Calculated properties

tetragonal IrO₂ [P4₂/mnm, no. 136], iodine trapped by the iridium vacancy, I at a site neighboring 6 O
functional: r2SCAN+rVV10 on rescaled r2SCAN geometries
remark: not checked against measurements; the small cell strains the interstitial, raising its energy
Eb of interstitial I to the vacancy (no ZPE, Eb > 0 for attraction): 8.68 eV
I–vacancy binding energy (relative to interstitial I, positive for attraction, with r2SCAN ZPE correction): 8.69 eV